Calculated properties

1. MoSeTe in P3m1, lattice fixed to that of MnSeTe: DFT (LDA) computed band gap E_g 0.00 eV
2. SrCa2Te3 in C2/c: DFT-PBEsol directionally averaged hole effective mass (harmonic mean) 0.309 m_0, energy per atom referenced to the Immm atomic arrangement -0.424 meV per atom
3. Ta2W3Co4 in P-3m1, lattice fixed to that of Ta2W3Mo4: DFT (r2SCAN) net magnetic moment μ 0.88 μB per atom
4. TaMnNiRh in I-4m2: DFT (LDA) (remark: doubtful: it includes the strain energy of another functional's geometry) ΔE_f -0.24 eV/atom
5. NbW2Se4Te2 in P3m1: rVV10 atomic volume 24.0 Å3/atom
6. Ni8Zn in I4/mmm, uniaxial strain ε = -2% along [110]: DFT-PBEsol unit-cell parameter a 7.352 Å, cell length c 3.514 Å, calculated density 9.357 g/cm³, mean nearest-neighbour distance 2.427 Å, min. Ni–1NN distance 2.420 Å, maximum first-shell bond length around nickel 2.503 Å
7. TiMo3Se5Te3 in Cm, +2.25% biaxial (100) strain at constant perpendicular cell length: rev-vdW-DF2 near-Fermi-level density of states (DOS, window half-width ≈ 0.4 eV) 0.414 states/eV per atom, elastic strain energy 10.41 meV per atom, mean in-plane stress σ_∥ (positive = tensile) 3.228 GPa
8. AgNi2VS4 in P-42m, +1% (001) biaxial strain: DFT-PBEsol electron spin polarization in an energy window around E_F -44.97 %, highest spin magnetic moment among all atomic sites 0.493 μ_B, magnetocrystalline anisotropy K per atom (K > 0 for an easy axis) 0.017 meV per atom, magnetocrystalline anisotropy energy per unit volume (positive values favor an easy axis) 0.136 MJ/m³, μ_orb of the most magnetic element 0.055 μ_B, elastic strain energy 1.254 meV per atom
9. V3Fe4 in I4/mmm, +1% (001) biaxial strain: PET-OMat-S (machine-learned potential) atomic volume 12.2 Å3/atom
10. Ga5N3As2 in Cm: MACE-MPA-0 (machine-learned potential) ΔE_f -0.21 eV/atom
11. LaNi4Al3 in R-3m: PET-OMat-S (machine-learned potential) (remark: without LO-TO splitting) highest Γ-point phonon frequency 368 1/cm
12. BaVO3 in P21/m: BEEF-vdW highest spin magnetic moment among all atomic sites 0.976 μ_B
13. SbVO4 in I41/a: DFT-PBEsol median optical transition energy 3.851 eV, directionally averaged hole effective mass (harmonic mean) 0.828 m_0
14. Y3Co2Zn4 in P-6: DFT-PBEsol near-Fermi-level density of states (DOS, window half-width ≈ 0.2 eV) 0.778 states/eV per atom
15. IrN2 in P21/c, +0.5% uniaxial strain along [010]: PET-OMat-S (machine-learned potential) atomic volume 9.4 Å3/atom
16. RuPN in Cm: DFT-PBEsol near-Fermi-level density of states (DOS, window half-width ≈ 0.4 eV) 0.253 states/eV per atom, energy per atom referenced to the Pmn21 atomic arrangement 52.74 meV per atom